Calculated properties

Formula  Space group  System  Method  Remark  Result  experiment
ZrTiN2  P3m1  (0001)-plane biaxial strain: -0.5%  DFT-LDA  -  lattice strain Δd/d0 of the (0001) planes 0.426 %  -
CdSe  P63mc  on the lattice of CdS  GGA-PBEsol  -  average nearest-neighbor distance ⟨dNN⟩ 2.527 angstrom; average nearest-neighbor distance at the 4-coordinate Se site 2.527 angstrom  -
GaAlSb2  P3m1  -  GGA-PBE  -  bulk elastic modulus 46 GPa  -
O3-NaVS2  R-3m  -  GGA-PBE  not the ground state  density of states within about 0.2 eV of the Fermi energy 1.029 states/eV per atom; mean Fermi speed 0.796 10⁵ m/s; spin polarization around the Fermi energy 100 %; maximum local spin moment 2.294 Bohr magnetons  -
HfSnS2Se2  P3m1  on the lattice of TiSnS2Se2  PBE+D3(BJ)  doubtful: the gap is so narrow that the bands may be inverted  direction-averaged hole mass mh (harmonic mean) 0.304 mₑ  -
trigonal elemental selenium  P3221  (0001)-plane biaxial strain: +1.6%  PET-MAD-S 1.6+D3(BJ) (machine-learned potential)  doubtful: it relaxed to a cell whose proportions differ from the given one's by over 8%  energy difference ΔE with respect to the unstrained lattice 0.791 meV/atom; average in-plane normal stress (+ tensile, − compressive) 0.251 GPa  -
NbW3S8  P-6m2  (0001)-plane biaxial strain: +2.4%  revPBE  doubtful: the average over energy may be far from the value at the Fermi level itself, and can even change the other way  density of states within about 0.4 eV of the Fermi energy 0.191 states/eV per atom  -
Hg6ZnSeTe6  R3m  -1% biaxial strain in the (0001) plane  GGA-PBE  -  energy difference ΔE with respect to the unstrained lattice 1.534 meV/atom; average in-plane normal stress (+ tensile, − compressive) -0.659 GPa  -
dipotassium disilicate (K2Si2O5)  I41/a  -  MACE-MPA-0 (machine-learned potential)  -  VRH shear modulus G 26.26 GPa; Hill Young's modulus EH 69.65 GPa; C11 115.5 GPa; C12 38.21 GPa; C13 50.01 GPa; C33 93.89 GPa  K2Si2O5 (amorphous): shear modulus = 18 GPa, Young's modulus = 48.9 GPa
wurtzite boron nitride  -  -  PBEsol+D3(BJ)  -  lowest zone-center optical phonon frequency (negative if imaginary) 469.3 1/cm; average ε∞ 4.625  BN (phase not stated): electronic permittivity = 4.5
MgP2TiSe6  C2  -  PBE+D3(BJ)  not the ground state  V/N 22.5 Å^3/atom  -
LaPd2  P6/mmm  (0001)-plane biaxial strain: +2%  PET-OMat-S (machine-learned potential)  -  V/N 23.1 Å^3/atom  -
Li3Cu3PAs  P3m1  -  r²SCAN  doubtful: it includes the strain energy of another functional's geometry  formation energy -0.41 eV/atom  -
Hf2GeSiO8  Pmmm  -  PET-OMAD-S (machine-learned potential)  without LO-TO splitting  ω_max(Γ) 922 1/cm  -
In3Ga2P5  R3m  -  GGA-PBEsol  -  formation energy -0.25 eV/atom  -
ZrCr3N4  Cmmm  -  PET-OMat-S (machine-learned potential)  not the ground state  VRH shear modulus G 133.3 GPa; Hill Young's modulus EH 329.8 GPa; polycrystalline Poisson's ratio ν (Hill average) 0.237; polycrystalline longitudinal sound velocity 7.766 km s⁻¹; speed of sound (shear waves, polycrystal) 4.558 km s⁻¹; Debye temperature from elastic constants 702.7 K  -
GaScO3  Cm  -  GGA-PBEsol  -  me* 0.41 mₑ  -
MgZnO2  P3m1  (0001) biaxial strain, ε∥ = -3.6%, ε⊥ = 0  PET-OMat-S (machine-learned potential)  -  energy difference ΔE with respect to the unstrained lattice 31.06 meV/atom; average in-plane normal stress (+ tensile, − compressive) -11.99 GPa  -
octalithium stannate (Li8SnO6)  R-3  -  PBE+U  doubtful  direction-averaged hole mass mh (harmonic mean) 2.314 mₑ  -
ScInGa2O6  P-3m1  -  GGA-PBEsol  -  V/N 11.2 Å^3/atom  -
TiVO4  I-4m2  (001)-plane biaxial strain: +2.4%  DFT-LDA  -  V/N 10.7 Å^3/atom  -
CuPt-ordered Ga2PAs  R3m  -  DFT-LDA  -  lattice parameter a 3.885 angstrom; lattice constant c 19.05 angstrom; density 4.908 g/cm³; average nearest-neighbor distance ⟨dNN⟩ 2.358 angstrom  -
LaYAl2O6  P-3m1  -  GGA-PBEsol  -  lowest zone-center optical phonon frequency (negative if imaginary) 100.9 1/cm  -
CuAuO2  R-3m  P = 6 GPa  GGA-PBE  -  lattice parameter a 2.991 angstrom; lattice constant c 18.20 angstrom; density 10.33 g/cm³; average nearest-neighbor distance ⟨dNN⟩ 2.007 angstrom  -